Computed values

r²SCAN+rVV10 run on α-cristobalite SiO2(101) surface with 4.9 single silanol groups per nm², band of the Mg-O stretch of OH2 bonded to Mg (one mode per cell) at the reacting site before the step Mg-O-H* + Hf(NMe2)4 → Mg-O-Hf(NMe2)3* + HNMe2 (earlier: MgCp2 binds at O-H and loses Cp as CpH, then H2O replaces the grafted group's Cp with OH, releasing CpH), 1.6 nm² surface cell (remark: not checked against measurements; other bonds also changed, which the equation doesn't show; less sure, as it couples to atoms that were held) finished: infrared intensity (per cell, field normal to the surface) = 29 km/mol